With LDA, we obtain for tetragonal (P42/nmc) HfO2 with La on 3.12% of the cation sites and H on 1.56% of the anion sites (stress-free, one quasi-random Hf31LaO63H cell) (remark: the same calculation in r2SCAN+rVV10 missed its lab check) an energy relative to the polar Pca21 phase of 69.7 meV per formula unit.
With r²SCAN, we obtain for antipolar orthorhombic (Pbca) Hf0.5Zr0.5O2 with N on 1.56% of the anion sites and F on 1.56% of the anion sites (relaxed lattice parameters and positions (zero stress), one Hf₁₆Zr₁₆O₆₂NF SQS, no configurational averaging) (remark: not checked against measurements) an energy relative to the polar Pca21 phase of -12.7 meV per formula unit.
Calculations on monoclinic (P21/c) HfO2 with La on 12.5% of the cation sites, Si on 6.25% of the cation sites and compensating vacancies on 3.12% of the O sites (stress-free, one quasi-random Hf26La4Si2O62 cell) with r2SCAN+rVV10 (remark: not checked against measurements; a more distorted form of the stress-free monoclinic phase is lower) yield an energy relative to the polar Pca21 phase of 23.9 meV per formula unit.
With r2SCAN+rVV10, we obtain for vacancy-compensated Al-doped Hf₀.₇₅Zr₀.₂₅O₂ (monoclinic, P21/c) with 6.25% Al on cation sites and 1.56% vacancies on O sites (relaxed lattice parameters and positions (zero stress), one Hf₂₃Zr₇Al₂O₆₃ SQS, no configurational averaging) (remark: not checked against measurements) an energy relative to the polar Pca21 phase of -38.8 meV per formula unit.
With HSE06 on r2SCAN+rVV10 geometries, we obtain for monoclinic ZrO₂, space group P21/c, with Sr on 6.25% and Mo on 6.25% of cation sites (relaxed lattice parameters and positions (zero stress), one Zr₂₈Sr₂Mo₂O₆₄ SQS, no configurational averaging) (remark: not checked against measurements) an energy relative to the polar Pca21 phase of -34.7 meV per formula unit.
Calculations on antipolar o-Hf₀.₇₅Zr₀.₂₅O₂ (Pbca) with 12.5% Sc cation substitution compensated by 3.12% vacancies on the O sublattice (relaxed lattice parameters and positions (zero stress), one Hf₂₁Zr₇Sc₄O₆₂ SQS, no configurational averaging) with r2SCAN+rVV10 (remark: not checked against measurements) yield an energy relative to the polar Pca21 phase of -8.1 meV per formula unit.
Calculations on P42/nmc tetragonal HfO₂, Tm on 6.25% of cation sites, compensating O vacancies on 1.56% of O sites (relaxed lattice parameters and positions (zero stress), one Hf₃₀Tm₂O₆₃ SQS, no configurational averaging) with r²SCAN (remark: the same calculation in r2SCAN+rVV10 missed its lab check; the tetragonal cell has distorted in this method) yield an energy relative to the polar Pca21 phase of 44.4 meV per formula unit.
With GGA-PBEsol, we obtain for antipolar orthorhombic (Pbca) HfO2 with La on 6.25% of the cation sites and H on 3.12% of the anion sites (stress-free, one quasi-random Hf30La2O62H2 cell) (remark: not checked against measurements) an energy relative to the polar Pca21 phase of -9.8 meV per formula unit.
Calculations on monoclinic ZrO₂, space group P21/c, with Sc on 3.12% and V on 3.12% of cation sites (relaxed lattice parameters and positions (zero stress), one Zr₃₀ScVO₆₄ SQS, no configurational averaging) with HSE06 on r2SCAN+rVV10 geometries (remark: not checked against measurements) yield an energy relative to the polar Pca21 phase of -57.7 meV per formula unit.
With r²SCAN, we obtain for Hf₀.₅Zr₀.₅O₂ in the centrosymmetric orthorhombic Pbcn structure with scandium substituting for 6.25% of the cations and hydrogen for 3.12% of the anions (relaxed lattice parameters and positions (zero stress), one Hf₁₅Zr₁₅Sc₂O₆₂H₂ SQS, no configurational averaging) (remark: not checked against measurements) an energy relative to the polar Pca21 phase of 61.7 meV per formula unit.
With LDA, we obtain for monoclinic HfO₂, space group P21/c, with Ba on 6.25% and Nb on 12.5% of cation sites (relaxed lattice parameters and positions (zero stress), one Hf₂₆Nb₄Ba₂O₆₄ SQS, no configurational averaging) (remark: not checked against measurements) an energy relative to the polar Pca21 phase of -52.8 meV per formula unit.
Calculations on the non-polar Pbcn phase of Hf₀.₅Zr₀.₅O₂ with 3.12% of the cations replaced by Ba and 3.12% by W (relaxed lattice parameters and positions (zero stress), one Hf₁₅Zr₁₅BaWO₆₄ SQS, no configurational averaging) with r²SCAN (remark: not checked against measurements) yield an energy relative to the polar Pca21 phase of 9.9 meV per formula unit.
Calculations on antipolar HfO₂ (Pbca, No. 61) with 3.12% C occupancy of the anion positions and 3.12% of the O positions unoccupied to compensate (Hf₃₂C₂O₆₀ cell at its equilibrium lattice parameters) with r²SCAN (remark: not checked against measurements) yield an energy relative to the polar Pca21 phase of -42.7 meV per formula unit.
Calculations on tetragonal ZrO₂:La,V (P42/nmc, 9.38% La and 9.38% V relative to all cations) (relaxed lattice parameters and positions (zero stress), one Zr₂₆La₃V₃O₆₄ SQS, no configurational averaging) with r2SCAN+rVV10 (remark: this method missed its lab check; the polar phase is strongly distorted; the tetragonal cell is distorted, and is tetragonal only on average) yield an energy relative to the polar Pca21 phase of -47.3 meV per formula unit.
With GGA-PBEsol, we obtain for the non-polar Pbcn phase of HfO₂ with 3.12% of the cations replaced by Mg and 6.25% by Ta (relaxed lattice parameters and positions (zero stress), one Hf₂₉Ta₂MgO₆₄ SQS, no configurational averaging) (remark: not checked against measurements) an energy relative to the polar Pca21 phase of 50.2 meV per formula unit.
Calculations on the non-polar Pbcn phase of HfO₂ with 6.25% of the cations replaced by Sr and 12.5% by Nb (relaxed lattice parameters and positions (zero stress), one Hf₂₆Nb₄Sr₂O₆₄ SQS, no configurational averaging) with r²SCAN (remark: not checked against measurements) yield an energy relative to the polar Pca21 phase of -7.7 meV per formula unit.
Calculations on non-polar orthorhombic (Pbcn) HfO2 with S on 6.25% of the anion sites (Hf₃₂O₆₀S₄ cell at its equilibrium lattice parameters) with GGA-PBEsol (remark: not checked against measurements) yield an energy relative to the polar Pca21 phase of 14.2 meV per formula unit.
Calculations on tetragonal (P42/nmc) HfO2 with Sr on 3.12% of the cation sites, compensating vacancies on 1.56% of the O sites and uncompensated vacancies on 1.56% of the O sites (stress-free, one quasi-random Hf31SrO62 cell) with r²SCAN (remark: the same calculation in r2SCAN+rVV10 missed its lab check; the tetragonal cell is distorted, and is tetragonal only on average) yield an energy relative to the polar Pca21 phase of 45.9 meV per formula unit.
With HSE06 on r2SCAN+rVV10 geometries, we obtain for monoclinic Hf₀.₅Zr₀.₅O₂, space group P21/c, with Sr on 3.12% and Ta on 6.25% of cation sites (relaxed lattice parameters and positions (zero stress), one Zr₁₅Hf₁₄Ta₂SrO₆₄ SQS, no configurational averaging) (remark: not checked against measurements) an energy relative to the polar Pca21 phase of -59.3 meV per formula unit.
Calculations on the antipolar Pbca phase of HfO₂ with Mg and W substituted on 6.25% and 6.25% of the cation sites, respectively (relaxed lattice parameters and positions (zero stress), one Hf₂₈Mg₂W₂O₆₄ SQS, no configurational averaging) with GGA-PBEsol (remark: not checked against measurements) yield an energy relative to the polar Pca21 phase of -10.9 meV per formula unit.
Calculations on ZrO₂ (monoclinic, P21/c) with an Se anion-site fraction of 1.56% (Zr₃₂O₆₃Se cell at its equilibrium lattice parameters) with HSE06 on r2SCAN+rVV10 geometries (remark: not checked against measurements) yield an energy relative to the polar Pca21 phase of -65.3 meV per formula unit.
Calculations on tetragonal HfO₂:Si,Ce (P42/nmc, 3.12% Si and 3.12% Ce relative to all cations) (relaxed lattice parameters and positions (zero stress), one Hf₃₀SiCeO₆₄ SQS, no configurational averaging) with r²SCAN (remark: the same calculation in r2SCAN+rVV10 missed its lab check; the tetragonal cell is distorted, and is tetragonal only on average) yield an energy relative to the polar Pca21 phase of 4.4 meV per formula unit.
With r²SCAN, we obtain for antipolar o-ZrO₂ (Pbca) with 6.25% Ho cation substitution compensated by 1.56% vacancies on the O sublattice (relaxed lattice parameters and positions (zero stress), one Zr₃₀Ho₂O₆₃ SQS, no configurational averaging) (remark: not checked against measurements) an energy relative to the polar Pca21 phase of -5.4 meV per formula unit.
With r2SCAN+rVV10, we obtain for the antipolar Pbca phase of Hf₀.₅Zr₀.₅O₂ with Sc and W substituted on 12.5% and 6.25% of the cation sites, respectively (relaxed lattice parameters and positions (zero stress), one Hf₁₃Zr₁₃Sc₄W₂O₆₄ SQS, no configurational averaging) (remark: not checked against measurements) an energy relative to the polar Pca21 phase of -8.9 meV per formula unit.